crystal & symmetry & system & experimental value & theory & remark & result \\
\hline
FeB-type hafnium monosilicide & - & - & formation enthalpy = -34 kcal/mol (298 K, listed as formation energy) & LDA & doubtful: it includes the strain energy of another functional's geometry & formation energy from the elements -0.9 eV per atom \\
CsCuO2 & Cmcm & Zn substituting for Cu, 25% Zn & - & B3LYP & doubtful & computed largest spacing between adjacent energy levels near the Fermi level 2.154 eV \\